Simulation summary

When Al1 Cd3 Ni4 (I4/mmm, tetragonal) is calculated with PBEsol, the average volume per atom is 13.8 Å³ per atom.